SrBi(BO3)2 (C2/c, monoclinic) by r2SCAN meta-GGA => modulus of the bismuth nuclear quadrupole coupling e²Qq/h 40.1 MHz, highest NQR transition frequency for Bi 6.21 MHz, B-site V_zz 3.08 ×10²¹ V/m², asymmetry parameter of the electric field gradient at B 0.19, modulus of the boron nuclear quadrupole coupling e²Qq/h 3.03 MHz, highest NQR transition frequency for B 1.52 MHz
Rb2NaRh3F12 (R-3m, rhombohedral) by r2SCAN meta-GGA => modulus of the sodium nuclear quadrupole coupling e²Qq/h 1.83 MHz, highest NQR transition frequency for Na 0.914 MHz, Rh-site V_zz -11.9 ×10²¹ V/m², asymmetry parameter of the electric field gradient at Rh 0.05
BaAuInSn2 (Imm2, orthorhombic) by r2SCAN meta-GGA => modulus of the indium nuclear quadrupole coupling e²Qq/h 159 MHz, highest NQR transition frequency for In 25.4 MHz
LiBa4CuO4(CO3)2 (I-42m, tetragonal) by r2SCAN meta-GGA => modulus of the barium nuclear quadrupole coupling e²Qq/h 21.0 MHz, highest NQR transition frequency for Ba 10.6 MHz, Cu-site V_zz -8.81 ×10²¹ V/m², asymmetry parameter of the electric field gradient at Cu 0.00, modulus of the copper nuclear quadrupole coupling e²Qq/h 46.9 MHz, highest NQR transition frequency for Cu 23.4 MHz